Computed values

Calculations on magnesium on the zinc site (site 3 of 3) in SrCa₂Zn₉ in #12 (on 1 of 27 sublattice sites) with DFT (PBEsol) yield a density of states within about 0.4 eV of the Fermi level of 0.432 states/eV per atom.
Calculations on Nb₄CoAs in #124 with DFT (r2SCAN) yield a volume of 16 Å³ per atom.
Calculations on Ti₃Sn in #221 with rev-vdW-DF2 yield a density of states within about 0.4 eV of the Fermi level of 1.516 states/eV per atom.
Calculations on the CaPtAl₄(110) surface in #63 (t_film = 4.0 Å) with DFT (r2SCAN) (remark: doubtful) yield a density of states within about 0.2 eV of the Fermi level of 0.496 states/eV per atom.
Calculations on a neutral Al-on-Fe antisite (site 1 of 2) in UFe8Al4 in C2/m (26-atom cell) with MS0 (remark: doubtful) yield a density of states within about 0.4 eV of the Fermi level of 0.708 states/eV per atom, a spin polarisation near the Fermi level of -30.70 %, a net spin moment of the cell of 24.64 μB and a largest spin moment on one atom of 2.415 μB.
Calculations on a neutral vacant strontium site in SrLaAg₂Ge₂ in #164 (24-atom supercell, elemental reference states) with hybrid DFT (HSE06) (remark: doubtful: it includes the strain energy of another functional's geometry) yield a formation energy of 3.9 eV.
Calculations on ZnV2O6 in Amm2 with DFT (r2SCAN) (remark: doubtful) yield a hole mass (harmonic mean over directions) of 1.727 m_e.
Calculations on sulfur on the nitrogen site in UNCl in #129 (on 1 of 8 sublattice sites) with PBEsol+U yield a net spin moment of the cell of 17 μB and a largest spin moment on one atom of 2.222 μB.
Calculations on rhodium on the cobalt site (site 2 of 3) in Co₃Pd₅Ni₂ in #156 (16.7% Rh doping) with SOGGA yield a density of states within about 0.4 eV of the Fermi level of 1.298 states/eV per atom, a spin polarisation near the Fermi level of -51.38 %, a net spin moment of the cell of 16.18 μB and a largest spin moment on one atom of 1.999 μB.
Calculations on C substituting for N in Al2NP in P-4m2 (1 in 8) with SevenNet-0 (machine-learned potential) yield a substitution energy of 1.8 eV.
Calculations on selenium on the tellurium site (next to 4 Ba and 2 Ca) in Ba₃CaTe₄ in #13 (4.17% Se doping) with HSE12s+SOC yield a calculated widest gap near the Fermi level of 1.956 eV and a calculated gap between filled and empty levels of 1.956 eV.
Calculations on IrRh₃Co₄Al₈ in #123 with MACE-MPA-0 (machine-learned potential) yield an elastic constant C44 of 127.0 GPa, a highest zone-centre vibration of the computed cell of 407.6 cm⁻¹, an energy of mixing from RhCoAl2 and IrCoAl2 in the P4/mmm structure of 2.219 meV/atom, a Poisson's ratio (Hill average) of 0.272, a longitudinal speed of sound in a polycrystal of 6.670 km/s and a transverse speed of sound in a polycrystal of 3.731 km/s.